Simulation summary

1. orthorhombic BiGeTe3 [Cmc2_1, orthorhombic], temperature: 900, bands: hse06, carriers: holes, doping: 19: AMSET without the carriers' screening of phonons (r2SCAN's bands fitted to HSE06's, with spin-orbit coupling) Seebeck coefficient with 10¹⁹ holes per cm³ at 900 K by AMSET 96 μV/K, peak power factor with holes at 900 K by AMSET 8.6 μW/(cm K²), peak power factor with holes at 900 K by AMSET along the best axis 11.8 μW/(cm K²), ratio of the best axis's peak power factor with holes at 900 K by AMSET to the worst axis's at that doping 3.2, peak figure of merit with holes at 900 K for an assumed lattice 0.51
2. Ag2CdGeS4 [Pmn21], temperature: 900, bands: hse06, carriers: holes, doping: 19: AMSET without the carriers' screening of phonons (r2SCAN's bands fitted to HSE06's, with spin-orbit coupling) Seebeck coefficient with 10¹⁹ holes per cm³ at 900 K by AMSET 502 μV/K, peak power factor with holes at 900 K by AMSET 6.0 μW/(cm K²), peak power factor with holes at 900 K by AMSET along the best axis 10.6 μW/(cm K²), ratio of the best axis's peak power factor with holes at 900 K by AMSET to the worst axis's at that doping 3.2, peak figure of merit with holes at 900 K for an assumed lattice 0.42
3. MgSb2O4 [P42/mbc], temperature: 900, bands: hse06, carriers: holes, doping: 19: AMSET without the carriers' screening of phonons (r2SCAN's bands fitted to HSE06's, with spin-orbit coupling) Seebeck coefficient with 10¹⁹ holes per cm³ at 900 K by AMSET 568 μV/K, peak power factor with holes at 900 K by AMSET 5.4 μW/(cm K²), peak power factor with holes at 900 K by AMSET along the best axis 6.0 μW/(cm K²), ratio of the best axis's peak power factor with holes at 900 K by AMSET to the worst axis's at that doping 1.4, peak figure of merit with holes at 900 K for an assumed lattice 0.42
4. Mg3Bi2 [I-42d], temperature: 900, bands: hse06, carriers: holes, doping: 19: AMSET without the carriers' screening of phonons (r2SCAN's bands fitted to HSE06's, with spin-orbit coupling) Seebeck coefficient with 10¹⁹ holes per cm³ at 900 K by AMSET 346 μV/K, peak power factor with holes at 900 K by AMSET 19.7 μW/(cm K²), peak power factor with holes at 900 K by AMSET along the best axis 20.6 μW/(cm K²), ratio of the best axis's peak power factor with holes at 900 K by AMSET to the worst axis's at that doping 1.1, peak figure of merit with holes at 900 K for an assumed lattice 0.96
5. cubic FeGeW [F-43m, cubic], temperature: 900, bands: hse06, carriers: holes, doping: 19: AMSET without the carriers' screening of phonons (r2SCAN's bands fitted to HSE06's, with spin-orbit coupling) Seebeck coefficient with 10¹⁹ holes per cm³ at 900 K by AMSET 536 μV/K, peak power factor with holes at 900 K by AMSET 164.5 μW/(cm K²), peak power factor with holes at 900 K by AMSET along the best axis 164.5 μW/(cm K²), ratio of the best axis's peak power factor with holes at 900 K by AMSET to the worst axis's at that doping 1.0, peak figure of merit with holes at 900 K for an assumed lattice 3.69
6. monoclinic Cu2HfSe3 [C2/m, monoclinic], temperature: 900, bands: hse06, carriers: holes, doping: 19: AMSET without the carriers' screening of phonons (r2SCAN's bands fitted to HSE06's, with spin-orbit coupling) Seebeck coefficient with 10¹⁹ holes per cm³ at 900 K by AMSET 492 μV/K, peak power factor with holes at 900 K by AMSET 18.9 μW/(cm K²), peak power factor with holes at 900 K by AMSET along the best axis 39.5 μW/(cm K²), ratio of the best axis's peak power factor with holes at 900 K by AMSET to the worst axis's at that doping 5.0, peak figure of merit with holes at 900 K for an assumed lattice 0.78
7. Li3HTe [Pm-3m], temperature: 900, bands: hse06, carriers: holes, doping: 19: AMSET without the carriers' screening of phonons (r2SCAN's bands fitted to HSE06's, with spin-orbit coupling) Seebeck coefficient with 10¹⁹ holes per cm³ at 900 K by AMSET 450 μV/K, peak power factor with holes at 900 K by AMSET 16.2 μW/(cm K²), peak power factor with holes at 900 K by AMSET along the best axis 16.2 μW/(cm K²), ratio of the best axis's peak power factor with holes at 900 K by AMSET to the worst axis's at that doping 1.0, peak figure of merit with holes at 900 K for an assumed lattice 0.78
8. cubic BiNSr3 [Pm-3m, cubic], temperature: 900, bands: hse06, carriers: holes, doping: 19: AMSET without the carriers' screening of phonons (r2SCAN's bands fitted to HSE06's, with spin-orbit coupling) Seebeck coefficient with 10¹⁹ holes per cm³ at 900 K by AMSET 278 μV/K, peak power factor with holes at 900 K by AMSET 5.1 μW/(cm K²), peak power factor with holes at 900 K by AMSET along the best axis 5.1 μW/(cm K²), ratio of the best axis's peak power factor with holes at 900 K by AMSET to the worst axis's at that doping 1.0, peak figure of merit with holes at 900 K for an assumed lattice 0.36
9. tetragonal GeHfIr2Li2SiTi [P-4m2, tetragonal], temperature: 900, bands: hse06, carriers: holes, doping: 19: AMSET without the carriers' screening of phonons (r2SCAN's bands fitted to HSE06's, with spin-orbit coupling) Seebeck coefficient with 10¹⁹ holes per cm³ at 900 K by AMSET 482 μV/K, peak power factor with holes at 900 K by AMSET 32.6 μW/(cm K²), peak power factor with holes at 900 K by AMSET along the best axis 33.5 μW/(cm K²), ratio of the best axis's peak power factor with holes at 900 K by AMSET to the worst axis's at that doping 1.0, peak figure of merit with holes at 900 K for an assumed lattice 1.23
10. half-Heusler CoSnTa [F-43m, cubic], temperature: 900, bands: hse06, carriers: holes, doping: 19: AMSET without the carriers' screening of phonons (r2SCAN's bands fitted to HSE06's, with spin-orbit coupling) Seebeck coefficient with 10¹⁹ holes per cm³ at 900 K by AMSET 670 μV/K, peak power factor with holes at 900 K by AMSET 78.8 μW/(cm K²), peak power factor with holes at 900 K by AMSET along the best axis 78.8 μW/(cm K²), ratio of the best axis's peak power factor with holes at 900 K by AMSET to the worst axis's at that doping 1.0, peak figure of merit with holes at 900 K for an assumed lattice 3.13
11. trigonal CuTe2Y [P3m1, trigonal], temperature: 900, bands: hse06, carriers: holes, doping: 19: AMSET without the carriers' screening of phonons (r2SCAN's bands fitted to HSE06's, with spin-orbit coupling) Seebeck coefficient with 10¹⁹ holes per cm³ at 900 K by AMSET 372 μV/K, peak power factor with holes at 900 K by AMSET 18.2 μW/(cm K²), peak power factor with holes at 900 K by AMSET along the best axis 18.6 μW/(cm K²), ratio of the best axis's peak power factor with holes at 900 K by AMSET to the worst axis's at that doping 1.1, peak figure of merit with holes at 900 K for an assumed lattice 0.88
12. cubic CoSbTh [F-43m, cubic], temperature: 900, bands: hse06, carriers: holes, doping: 19: AMSET without the carriers' screening of phonons (r2SCAN's bands fitted to HSE06's, with spin-orbit coupling) Seebeck coefficient with 10¹⁹ holes per cm³ at 900 K by AMSET 590 μV/K, peak power factor with holes at 900 K by AMSET 63.9 μW/(cm K²), peak power factor with holes at 900 K by AMSET along the best axis 63.9 μW/(cm K²), ratio of the best axis's peak power factor with holes at 900 K by AMSET to the worst axis's at that doping 1.0, peak figure of merit with holes at 900 K for an assumed lattice 2.39
13. orthorhombic Ga2Se5 [Pnn2, orthorhombic], temperature: 900, bands: hse06, carriers: holes, doping: 19: AMSET without the carriers' screening of phonons (r2SCAN's bands fitted to HSE06's, with spin-orbit coupling) Seebeck coefficient with 10¹⁹ holes per cm³ at 900 K by AMSET 426 μV/K, peak power factor with holes at 900 K by AMSET 1.9 μW/(cm K²), peak power factor with holes at 900 K by AMSET along the best axis 5.1 μW/(cm K²), ratio of the best axis's peak power factor with holes at 900 K by AMSET to the worst axis's at that doping 30.8, peak figure of merit with holes at 900 K for an assumed lattice 0.16